DFT results

Within r2SCAN+rVV10, the reaction Si-O + NH3 → Si-NH2 + H-O of one molecule with one Si-O bond in P-doped amorphous SiO2 (PSG) with eight Si atoms for every P atom (simulation cell Si₃₂P₄O₇₄) (at one 1.63 Å bond picked for a low transition state and for a low product, with the attacked Si bonded to 4 O, and the leaving O to 1 P and 1 Si at an angle of 155° to the bond, in the product) (remark: the glass is a bond-switching model) is found to have a Bader effective charge of the Si being attacked of 3.22 e, an AIM charge on the departing oxygen atom of -1.47 e, a Bader charge of the molecule-derived N of -1.64 e and a Bader effective charge of the H atom that undergoes transfer of 0.70 e.

the reaction Ti(NH3)CpCl2* → Ti(HCl)(NH2)CpCl* on N/Ti-terminated TiN(100) was studied in harmonic transition-state theory on RPBE//rev-vdW-DF2 (remark: only an estimate, as no saddle converged), where its decadic logarithm of the forward rate coefficient in s⁻¹ at 200 °C equals -11.4, its decadic logarithm of the forward rate coefficient in s⁻¹ at 300 °C equals -6.9 and its decadic logarithm of the forward rate coefficient in s⁻¹ at 400 °C equals -3.8.

the reaction MoCl5(g) + 2 SiCl4(g) + 13/2 H2(g) → MoSi2(s) + 13 HCl(g) was studied in CCSD(T) with measured sublimation enthalpies and rev-vdW-DF2's formation energy of the solid, where its ΔH_r at 298 K equals 3.28 eV.

Within RPBE on rescaled rev-vdW-DF2 geometries, Cl substituting for one Al atom at a depth of 2.1 Å in Al/Co-terminated CoAl(110) (remark: the same calculation in rev-vdW-DF2 missed its lab check on pure metals) is found to have a reaction energy for substituting Cl for Al, consuming HCl(g) and yielding ½ H₂(g) and Al(s) of 5.12 eV and an energy of segregation from the corresponding site 4.1 Å deep to this site (negative if favorable) of -0.78 eV.